Computed values

At the PBEsol on HSE06 geometries level, the Ca_{Ga}–Ge_{Ga} complex in wurtzite gallium mononitride [P6_3mc, hexagonal] (charge +1, spin 1/2, about C1 symmetry, nucleus: Ga with 4 N at 1.93 to 1.95 Å, 3.37 Å from the atom with the most spin) shows a ⁶⁹Ga quadrupole coupling constant of -2.52 MHz and a spin-up minus spin-down electron count in the atom's Voronoi cell of -0.001 electrons.
According to r2SCAN on HSE06 geometries, the Ca_{Ga}–Vac_{O} complex in β-gallium sesquioxide [C2/m, monoclinic] (charge 0, spin 1/2, on the O site with 3 Ga at a mean 1.91 Å and the Ga site with 6 O at a mean 2.00 Å, about C1 symmetry, nucleus: Ga with 3 O at 1.83 to 1.86 Å, with the most spin) (remark: this charge is never the stable one) has a ⁶⁹Ga quadrupole coupling constant of 22.3 MHz and a spin-up minus spin-down electron count in the atom's Voronoi cell of 0.460 electrons.